Pt3Al in Pm-3m, -3.6% biaxial strain in the (001) plane by MS2 => electronic density of states near the Fermi level (within about 0.2 eV) 0.633 states/eV per atom, mean magnitude of the group velocity on the Fermi surface 3.876 10⁵ m/s
Ti₂AuNi₃Al₂ in P4̄m2 by PBEsol => electronic density of states near the Fermi level (within about 0.2 eV) 0.789 states/eV per atom
Ti4CN3 in Cmmm by PBEsol => electronic density of states near the Fermi level (within about 0.2 eV) 0.354 states/eV per atom, Hill-averaged shear modulus GH 208.4 GPa, E_VRH 505.4 GPa, Poisson's ratio (Hill) 0.213, vL (polycrystal) 10.28 km s⁻¹, polycrystalline transverse sound velocity 6.212 km s⁻¹
SrMgYWO₆ in Cm, on the lattice of CaMgYWO6 by HSE06 => electronic density of states near the Fermi level (within about 0.2 eV) 0.237 states/eV per atom
CrB4 in Immm, +0.8% biaxial strain in the (001) plane by r²SCAN => electronic density of states near the Fermi level (within about 0.2 eV) 0.112 states/eV per atom, strain energy 1.926 meV per atom, average of the two in-plane principal stresses (tension taken as positive) 5.074 GPa
PtCd2 in Fm-3m by SOGGA => electronic density of states near the Fermi level (within about 0.2 eV) 0.314 states/eV per atom, mean magnitude of the group velocity on the Fermi surface 10.35 10⁵ m/s
ordered YGa₀.₅Al₀.₅ in P4/mmm by rSCAN => electronic density of states near the Fermi level (within about 0.2 eV) 0.359 states/eV per atom, mean magnitude of the group velocity on the Fermi surface 5.421 10⁵ m/s
Ag₅Al in P4/mmm, +1.5% uniaxial strain along [100], other dimensions held by r²SCAN => electronic density of states near the Fermi level (within about 0.2 eV) 0.275 states/eV per atom, strain energy 1.805 meV per atom, tension-positive uniaxial stress 2.081 GPa
ZrRuAu₂ in P4/mmm by LDA+SOC => electronic density of states near the Fermi level (within about 0.2 eV) 0.179 states/eV per atom, mean magnitude of the group velocity on the Fermi surface 3.835 10⁵ m/s
Zr2MoAu in Fm-3m, on the lattice of Ti2MoAu by MS2 => electronic density of states near the Fermi level (within about 0.2 eV) 0.675 states/eV per atom, mean magnitude of the group velocity on the Fermi surface 4.638 10⁵ m/s
WNiCuAl in F4̄3m by HSE06 => electronic density of states near the Fermi level (within about 0.2 eV) 0.623 states/eV per atom, mean magnitude of the group velocity on the Fermi surface 4.643 10⁵ m/s
SrPt₃In₂ in P6/mmm by rev-vdW-DF2 => electronic density of states near the Fermi level (within about 0.2 eV) 0.299 states/eV per atom, Hill-averaged shear modulus GH 53.26 GPa, E_VRH 137.9 GPa, C11 167.9 GPa, C12 58.41 GPa, C13 84.72 GPa
MgScTi₂N in P4/mmm by HSE06 => electronic density of states near the Fermi level (within about 0.2 eV) 0.452 states/eV per atom
Sc3Pd2Zn in P4/mmm by HSE06 (remark: doubtful: the average over energy may be far from the value at the Fermi level itself, and can even change the other way) => electronic density of states near the Fermi level (within about 0.2 eV) 0.527 states/eV per atom
TiSTe in P6₃mc by LDA => electronic density of states near the Fermi level (within about 0.2 eV) 0.484 states/eV per atom
Sc₃SbBi₂ in P3̄m1 by HSE06 => electronic density of states near the Fermi level (within about 0.2 eV) 0.118 states/eV per atom, Hill-averaged shear modulus GH 37.42 GPa, E_VRH 94.62 GPa, C11 114.5 GPa, C12 37.92 GPa, C13 48.82 GPa
ZrNb₂Si₂C₅ in P3m1 by MS-PBEl => electronic density of states near the Fermi level (within about 0.2 eV) 0.331 states/eV per atom
SnSTe in C2/m, -1.6% biaxial strain in the (100) plane by SCAN+rVV10 => electronic density of states near the Fermi level (within about 0.2 eV) 0.181 states/eV per atom
Ir₂CuZn in P4mm, -1.5% uniaxial strain along [100] by r2SCAN+rVV10 => electronic density of states near the Fermi level (within about 0.2 eV) 0.634 states/eV per atom, mean magnitude of the group velocity on the Fermi surface 3.927 10⁵ m/s, strain energy 2.799 meV per atom, tension-positive uniaxial stress -4.636 GPa
CaHfGa in P4/nmm by WC => electronic density of states near the Fermi level (within about 0.2 eV) 0.810 states/eV per atom
Ti₂NbAl₅ in I4/mmm by HSE06 => electronic density of states near the Fermi level (within about 0.2 eV) 0.390 states/eV per atom
RuLiZn₂ in P4/mmm by LDA => electronic density of states near the Fermi level (within about 0.2 eV) 0.408 states/eV per atom
HfNbBN in R3m, on the lattice of HfNbCN by HSE06 => electronic density of states near the Fermi level (within about 0.2 eV) 0.286 states/eV per atom, mean magnitude of the group velocity on the Fermi surface 7.043 10⁵ m/s
RhPtAl2 in Cmmm by r²SCAN => electronic density of states near the Fermi level (within about 0.2 eV) 0.289 states/eV per atom, mean magnitude of the group velocity on the Fermi surface 7.973 10⁵ m/s, isotropically averaged Drude plasma energy 6.555 eV, directionally averaged resistivity–mean free path product 11.13 10⁻¹⁶ Ω m²